[PBE+D3(BJ)] Sb2SeTe2 in R3m, sheet, 1 layer: cleavage energy = 0.5 J/m²
[AM05] HgZnS2 in P3m1 (remark: doubtful: it includes the strain energy of another functional's geometry): formation energy = -0.4 eV per atom